(010)-oriented β-Ga$_{2}$O$_{3}$ with a hydroxylated surface (terminal OH: 5.8 × 10¹⁴ cm⁻², bridging OH: 5.8 × 10¹⁴ cm⁻²), Ga atom (in C4H10GaO3; bonded to 2 C, and to 2 O of the surface) of the adsorbed product of the step O-GaEt2* + O3 → O-GaEt(CH2CH2-OOOH)* (earlier: GaEt3 binds at O-H and loses Et as C2H6), at a coverage of 0.73/nm² by PBEsol ΔSCF on r2SCAN+rVV10 geometries (remark: not checked against measurements; the product may have lower forms) → Ga 2p3/2 core-level shift (CLS) vs. gas-phase TEGa Ga bonded to 3 C -0.81 eV